formula, symmetry, case, theory, QTAIM atomic charge of O in the ground state [e], shift in the QTAIM atomic charge of O from its value in the defect-free crystal [e]
monoclinic HfO2, P21/c, "S on O's site next to Sr on Hf's site, charge 0, on the O site with 3 Hf at 2.04 to 2.14 Å, atom: O with 2 Hf at 1.99 to 2.02 Å and 1 Sr at 2.48 Å, 2.5 Å from the defect", DFT-r2SCAN, -1.28, 0.01